When a surface Cu atom (bonded to O, and to C of the adsorbate; 0.5 Å below the adsorbate-free surface's top heavy atom) beside intact adsorbed hexafluoroacetylacetone (enol) on bare Cu2O(111) (coverage 0.81 per nm²) is calculated with HSE06 ΔSCF on r2SCAN+rVV10 geometries (remark: its lab check passed, but had no case like this; another termination may be more stable; the surface is metastable, as it has a lower form; includes a rearrangement of the slab; at best metastable, as a reacted form is lower; less sure for a transition metal in a compound), the Cu 2p3/2 binding energy shift relative to the substrate peak is 0.42 eV.
We ran hybrid DFT (HSE06) on a C substitutional on O in bixbyite diindium trioxide (Ia-3) (spin state with total moment 1 μB for defect charge +5 and 0 μB for defect charge +4, metastable form of the defect at charge +4) (remark: it has rearranged away from the named sites; one charge is never the lowest (negative U); the same atoms are lower as another defect; an unsure charge correction; such values missed their lab check) and found that its reorganization energy in charge state +5, from the optimized geometry of charge state +4 is 0.79 eV, its Huang-Rhys parameter for charge state +5, from the relaxed geometry of charge state +4 is 57, its effective phonon frequency ħΩ for charge state +5 in the +5/+4 configuration coordinate diagram is 11 meV and its effective phonon frequency ħΩ for charge state +4 in the +5/+4 configuration coordinate diagram is 14 meV.
When the gas-phase abstraction Rh(EtCp)(cod) + OH → Rh(cyclo[CH2CH2CHCHCH2CHCHCH])(EtCp) + H2O (cod: 1,5-cyclooctadiene) is calculated with ωB97M-V//ωB97X-D3(BJ) (remark: this method missed its lab check on activation energies), the doublet TS enthalpy relative to isolated reactants (T = 298 K) is -4.2 kJ mol⁻¹.
When gaseous Se(NEt2)(OH) (name: (diethylamido)(hydroxo)selenium) is calculated with CCSD(T)//ωB97X-D3(BJ) (remark: not checked against measurements), the vertical ionization energy is 8.50 eV, the adiabatic electron affinity is 0.27 eV and the VDE of the anion is 1.81 eV.
When Hf(N(CH3)2)3(NH3)Cp adsorbed on Hf/N-terminated HfN(100) is calculated with rev-vdW-DF2 (remark: some starts fell apart, so it may be short-lived), the net Bader charge of the adsorbate is -0.74 e, the work function change upon adsorption at one adsorbate per 1.54 nm² is 0.32 eV and the highest-frequency harmonic mode of the adsorbate is 3447 cm^-1.
We ran binary-encounter-Bethe (BEB) theory on G0W0 levels//ωB97X-D3(BJ) on gaseous IrCl3(NH2) (name: amidotrichloroiridium) (remark: not checked against measurements) and found that its electron-impact ionisation rate coefficient for Maxwellian electrons at kT = 2 eV is 4.9e-16 m³/s, its electron-impact ionisation rate coefficient for Maxwellian electrons at kT = 3 eV is 4.2e-15 m³/s, its electron-impact ionisation rate coefficient for Maxwellian electrons at kT = 5 eV is 2.8e-14 m³/s and its electron-impact ionisation rate coefficient for Maxwellian electrons at kT = 10 eV is 1.4e-13 m³/s.
When a Ga atom (bonded to 4 O; 3.54 Å from the defect) at an O vacancy holding one H (charge -1; as H on metal; the missing O was bonded to 4 Zn; nearest metals Zn at 1.6 Å, Zn at 1.8 Å, Zn at 1.8 Å, Zn at 2.3 Å and Zn at 3.1 Å) in amorphous In-Ga-Zn-O (In:Ga:Zn = 1:3:6) is calculated with HSE06 on r2SCAN geometries (remark: such values missed their lab check; a learned potential made the glass; metals trap two of the electrons, and in HSE06 such forms are almost never as stable as charge +1), the ⁷¹Ga quadrupolar coupling constant C_Q is -7.5 MHz.
We ran harmonic transition-state theory on rev-vdW-DF2 on the reaction OH* → H* + O* on Ni-terminated δ-Ni2Si(100) (axes b < a < c) precovered with 13.4 Si per nm² (1.05 nm² of surface per periodic cell) (remark: this method missed its lab check on clean surfaces' barriers; the surface itself rearranges; the barrier may be too high, as the path starts above the reactants' lowest state) and found that its log₁₀ of the forward rate constant kf (s⁻¹) at 200 °C is 3.5, its log₁₀ of the forward rate constant kf (s⁻¹) at 300 °C is 5.0, its log₁₀ of the forward rate constant kf (s⁻¹) at 400 °C is 6.1 and its log10 kb (s⁻¹ per site, unit coverages) at 300 °C is -1.3.
When an In atom (bonded to 5 O; to 6 O without the defect; 2.60 Å from the defect) at interstitial H (charge -1; as a hydroxyl; nearest metals Zn at 2.4 Å, Ga at 2.5 Å, In at 2.6 Å, Zn at 2.7 Å and Zn at 2.7 Å) in amorphous In-Ga-Zn oxide (In:Ga:Zn = 1:4:1) is calculated with LAK on r2SCAN geometries (remark: such values missed their lab check, which had only other elements; a learned potential made the glass; it may ionize in a larger cell; metals trap two of the electrons, and in HSE06 such forms are almost never as stable as charge +1), the C_Q (e²qQ/h) of ¹¹⁵In is 199 MHz.
When an O atom (bonded to 3 Ga; 3.69 Å from the defect) at interstitial H (charge +1; as a hydroxyl; nearest metals Ga at 2.4 Å, Ga at 2.7 Å, Ga at 3.1 Å, Ga at 3.3 Å and Ga at 3.3 Å) in amorphous-phase Ga2O3 is calculated with HSE06 on r2SCAN geometries (remark: such values missed their lab check; a learned potential made the glass), the ¹⁷O C_Q is 5.03 MHz.
We ran r2SCAN with HSE06 band edges on Li on Mg's site in MgZn3Se4 (P-43m) (an ordered alloy) (remark: a further charge may be stable; this method missed its lab check) and found that its highest thermodynamically stable charge state is 0.00 e and its q_min (lowest stable charge state) is -1 e.
We ran optB88-vdW//rev-vdW-DF2 on CH3OH* → CH3* + OH* on Mo(110) precovered with 5.3 Cl atoms/nm² (1.12 nm² of surface per periodic cell) (remark: the same calculation in rev-vdW-DF2 missed its lab check on clean surfaces' barriers; the layer rearranges into a higher form than its reference, and a lower one may exist; a structure isn't fully relaxed; a lower path, on which other bonds change too, may exist) and found that its activation barrier for the back reaction starting from separately adsorbed products is 2.39 eV.